PET-MAD-S 1.6 (machine-learned potential) gives In2H2Cl3F (Fmmm, #69) a GH of 22.84 GPa, an aggregate Young's modulus Y (VRH) of 59.93 GPa and a maximum phonon frequency at Γ (simulation cell) of 1655 cm^-1. PBEsol predicts that fluorite-type cobalt disilicide(111) (6.2 Å thin film) has a DOS near EF (about ±0.2 eV) of 0.556 states/eV per atom. PBE predicts that a neutral silicon-site vacancy in hafnium silicate (HfSiO4) (Cmmm, #65) (calculated in a cell of 24 atoms) has a net spin magnetisation per cell of 3.971 μB and a maximum local spin moment of 0.464 μB. PBEsol predicts that Ac4O4Br3Cl (I4mm, #107) has a longitudinal acoustic velocity (polycrystalline average) of 3.694 km/s, a shear sound speed (polycrystalline) of 2.047 km/s and an elastic Debye temperature θD of 241.9 K. PBE+D3(BJ) gives Hf2ZrS4TeSe (Cm) a hole conductivity effective mass (directional harmonic mean) of 0.423 m_e, a GH of 24.11 GPa, an aggregate Young's modulus Y (VRH) of 58.16 GPa, a maximum phonon frequency at Γ (simulation cell) of 310.4 cm^-1, an excess enthalpy over a mechanical mixture of C2/m Hf2ZrS4Se2 and C2/m Hf2ZrS4Te2 of 2.955 meV atom⁻¹ and a Hill-averaged Poisson ratio of 0.206. WC predicts that oxygen incorporated on the arsenic sublattice (site 4 of 4) in AlGa5As6 (R3, #146) (substitution level 1/12) (remark: doubtful: the moment doesn't fit the electron count, so bands are partly filled on this k-mesh) has a calculated E_LUMO − E_HOMO of 0.000 eV. PBE predicts that ordered CdS0.5Se0.5 (R3m, #160) has an a of 4.287 Å and a unit-cell parameter c of 21.04 Å. PBE gives a neutral tin-site vacancy in Bi2SnZn (R3m, #160) (28-atom cell, μi = μi(pure element)) an E_f of 1.31 eV. r2SCAN+rVV10 predicts that NiCoRu(001) (P2_1/m, #11) (12.3 Å thin film) (remark: doubtful) has a work function Φ of 5.46 eV. MACE-MPA-0 (machine-learned potential) gives W2Nb(010) (Fmmm, #69) (6.8 Å thin film) an E_surf of 2.92 J/m2. PBE+D3(BJ) gives Sn4SSe7 (Pm) an enthalpy of formation of -0.39 eV atom⁻¹. PBEsol gives beta-sodium disulfide(11-20) (8.9 Å thin film) a VBM depth below vacuum of 3.98 eV. PBEsol gives rock salt aluminum nitride(110) (22.9 Å thin film) an E_surf of 3.38 J/m2. rev-vdW-DF2 predicts that antifluorite diiridium phosphide(111) (9.7 Å thin film) (remark: doubtful: it includes the strain energy of another functional's geometry) has an E_surf of 2.18 J/m2. revPBE predicts that AlZnMn2 (P4/mmm, #123) has a DOS near EF (about ±0.2 eV) of 0.669 states/eV per atom, an average Fermi velocity of 3.748 10⁵ m/s, a spin polarization near EF of -49.23 % and a maximum local spin moment of 2.587 μB. PBEsol gives BiPdHf(110) (I4mm, #107) (14.3 Å thin film) (remark: doubtful: it includes the strain energy of another functional's geometry) an E_surf of 1.18 J/m2. SevenNet-0 (machine-learned potential) predicts that EuVSe4 (I41/amd) has an enthalpy of formation of -0.90 eV atom⁻¹. LDA predicts that Co2PBr (P-6m2) has a DOS near EF (about ±0.2 eV) of 0.526 states/eV per atom and an average Fermi velocity of 2.128 10⁵ m/s. HSE06 predicts that a two-dimensional crystal of ZrSSe (P3m1, #156) (4-layer) (remark: doubtful) has a conduction band minimum below the vacuum level of 4.96 eV. LDA predicts that Ga6SbBi5 (Pmm2, #25) has a DOS near EF (about ±0.4 eV) of 0.109 states/eV per atom. PBEsol predicts that Cu2LaSi2(100) (I4/mmm, #139) (4.1 Å thin film) has an E_surf of 1.59 J/m2. optB88-vdW predicts that Sn substituting for Al (site 1 of 4) in Ti2NbAl9 (C2/m) (1 in 18) (remark: doubtful: it includes the strain energy of another functional's geometry) has an energy of substitution of 1.18 eV. PBEsol gives the (100) surface of CaFe2PAs (I4mm) (5.8 Å film) (remark: doubtful) a DOS near EF (about ±0.2 eV) of 0.946 states/eV per atom. r2SCAN predicts that VGe2Sb (R3m, #160) has an enthalpy of formation of 0.25 eV atom⁻¹. PBE+D3 gives Lu3GaO6 (R3, #146) a mean atomic volume of 12.8 A^3/atom. PBEsol gives AuLi2Mg3 (P-3m1, #164) a DOS near EF (about ±0.2 eV) of 0.340 states/eV per atom. PBE predicts that neutral hydrogen in an interstitial position in Al2GaScN4 (Pm, #6) ((010) biaxial strain ε = +3% (a {11-20} plane of the underlying hexagonal structure), 32 atoms per cell) has a net spin magnetisation per cell of 0.926 μB and a maximum local spin moment of 0.282 μB. PBE+D3(BJ) predicts that a film, in (11-20) orientation, of Al2GaSb3 (film thickness ~9 Å, {110}-oriented with respect to the parent cubic axes, As in place of the outermost Sb) has a conduction band minimum below the vacuum level of 3.98 eV. LAK gives Mg4SSeTe2 (Pmm2) an electron band mass of 0.29 m_e. PBEsol gives alpha-molybdenum disilicide(100) (6.4 Å thin film) an E_surf of 2.96 J/m2. PBEsol0 gives Au substituting for Pd in Mg2Pd3O8 (P63mc) (1 in 6) (remark: doubtful) a net spin magnetisation per cell of 0.500 μB and a maximum local spin moment of 0.213 μB. PBE gives molybdenum incorporated on the bismuth sublattice (site 2 of 4) in Bi2Se (P-3m1, #164) (4.17% Mo doping) (remark: doubtful) a DOS near EF (about ±0.4 eV) of 0.463 states/eV per atom.